Calculations on a vacancy–La defect pair (V$_{O}$–La$_{Hf}$) in m-hafnia (charge +2, spin 1/2, on the O site with 3 Hf at a mean 2.08 Å, about C1 symmetry, nucleus: Hf with 7 O at 2.06 to 2.18 Å, 4.34 Å from the atom with the most spin) with HSE (remark: the isotropic part lacks core polarization) yield a ¹⁷⁷Hf principal hyperfine coupling constant (smallest in magnitude) of 3.52 MHz, a hafnium-177 hyperfine interaction tensor eigenvalue with the middle absolute value of 3.82 MHz and a principal component of A(¹⁷⁷Hf) with the largest absolute value of 7.33 MHz.